Simulation summary

1. Sc₂FeC₂ (space group #12), (010) facet, 9.2 Å thick: DFT-r2SCAN mean nearest-neighbor separation 2.019 Å, z_max − z_min of the slab's atomic positions 7.062 Å, smallest interatomic separation 1.864 Å
2. PbSnSe₂ (space group #166), (112̄0) facet, 8.5 Å thick: DFT-r2SCAN EA 3.5 eV
3. Y₂I₃ (space group #12), neutral iodine vacancy defect (v_I) (site 3 of 3), 30-atom simulation cell, I-rich chemical potentials: rVV10 formation energy E_f 3.5 eV
4. Co₃Cu₄Al₇ (space group #123): MACE-MPA-0 (machine-learned potential) second-order elastic constant C44 91.35 GPa, VRH Poisson's ratio 0.314
5. KAg₂SbSe₄ (space group #121), neutral potassium vacancy defect (v_K), calculated in a cell of 32 atoms: DFT-r2SCAN average outward movement of the atoms coordinating the defect site -0.129 Å, largest host-atom relaxation distance 0.150 Å
6. Na2CdSnCl6 (space group R3), neutral Sn-on-Na antisite (site 2 of 2), 30-atom cell: DFT-r2SCAN (remark: doubtful: the run may have ended in a false, metastable or unconverged electronic or spin state) total spin magnetic moment of the cell 0.125 Bohr magnetons, largest on-site spin moment 0.040 Bohr magnetons
7. K2MgZrSe3S (space group Pm): DFT-r2SCAN Voigt–Reuss–Hill shear modulus 26.70 GPa, Hill-averaged Young's modulus 66.72 GPa, enthalpy of mixing ΔH_mix from the P2/m end members K₂MgZrS₄ and K₂MgZrSe₄ 1.396 meV/atom, VRH Poisson's ratio 0.249, longitudinal sound velocity v_l (polycrystalline) 4.603 km s⁻¹, speed of sound (shear waves, polycrystal) 2.660 km s⁻¹
8. HfZrGa6 (space group P4/mmm), Sn substituting for Ga (next to 8 Ga and 4 Hf), 1 in 24: DFT-r2SCAN unit-cell parameter a 4.097 Å, lattice constant c 8.205 Å, average bond length at the dopant site (12 nearest neighbors) 2.965 Å, atomic volume change ΔΩ/Ω_0 1.655 %
9. TiNb₂Ru₆Al₃ (space group #139), neutral ruthenium vacancy defect (v_Ru) (next to 4 Al and 4 Nb), calculated in a cell of 24 atoms: rev-vdW-DF2 density of states N(E) averaged over approximately E_F ± 0.4 eV 0.408 states/eV per atom
10. WCr (space group #74), (001) facet, 17.0 Å thick: DFT-r2SCAN density of states N(E) averaged over approximately E_F ± 0.2 eV 0.630 states/eV per atom
11. Zr4Ti7VMo4 (space group I4mm), close pair: HISS density of states N(E) averaged over approximately E_F ± 0.4 eV 1.064 states/eV per atom
12. Sc₆Si₂GeBr₆ (space group #12): vdW-DF-C09 density of states N(E) averaged over approximately E_F ± 0.4 eV 0.242 states/eV per atom
13. Hf6CoP2 (space group P31m), Ta substituting for Hf (14-fold site), 1 in 18: DFT-r2SCAN unit-cell parameter a 7.267 Å, lattice constant c 3.481 Å, average bond length at the dopant site (2 nearest neighbors) 2.469 Å, atomic volume change ΔΩ/Ω_0 -0.782 %
14. TaBSe (space group #166), two-dimensional crystal, 2 layers thick: HSEsol density of states N(E) averaged over approximately E_F ± 0.2 eV 0.157 states/eV per atom
15. Ba₂CN₂Br₂ (space group #12), sulfur incorporated on the bromine sublattice (S_Br), 1 out of 8: HISS calculated largest energy gap near the Fermi level 3.309 eV, calculated occupied-unoccupied gap 2.133 eV, total spin magnetic moment of the cell 1 Bohr magnetons, largest on-site spin moment 0.848 Bohr magnetons
16. Fr₃KBrCl₃ (space group #38): DFT-PBEsol formation energy from the elements -1.9 eV atom⁻¹
17. Ru₂Al₃ (space group #139), copper incorporated on the aluminum sublattice (Cu_Al) (next to 6 Al and 8 Ru), 1 out of 15: DFT-r2SCAN unit-cell parameter a 3.079 Å, lattice constant c 14.21 Å, average bond length at the dopant site (14 nearest neighbors) 2.778 Å, atomic volume change ΔΩ/Ω_0 -0.364 %
18. K₂PtBr₄ (space group #123), sulfur incorporated on the bromine sublattice (S_Br), 1 out of 16: DFT-PBEsol (remark: doubtful: the result may have an error that comes from the set-up or the analysis) largest on-site spin moment 0.351 Bohr magnetons
19. YTe2, (100) film, about 11 Å thick, with S for the outermost Te: BEEF-vdW (remark: doubtful) density of states N(E) averaged over approximately E_F ± 0.2 eV 0.332 states/eV per atom
20. Pb₂SeTe (space group #31), (100) facet, 9.1 Å thick: DFT-r2SCAN E_surf 0.3 J m⁻²
21. ZrTi₂Al₅ (space group #139), silicon incorporated on the aluminum sublattice (Si_Al) (next to 8 Al and 4 Zr), 1 out of 25: DFT-r2SCAN unit-cell parameter a 3.990 Å, lattice constant c 16.63 Å, average bond length at the dopant site (12 nearest neighbors) 2.891 Å, atomic volume change ΔΩ/Ω_0 -0.420 %
22. PtPd₂Al (space group #69), tin incorporated on the aluminum sublattice (Sn_Al), 1 out of 8: DFT-r2SCAN density of states N(E) averaged over approximately E_F ± 0.4 eV 0.526 states/eV per atom
23. Pb3Sn2S5 (space group C2/m), (100) surface, 10.6 Å film: DFT-r2SCAN E_surf 0.4 J m⁻²
24. Zr3Ti2Pt3 (space group P63/mcm): DFT (LDA) density of states N(E) averaged over approximately E_F ± 0.4 eV 1.097 states/eV per atom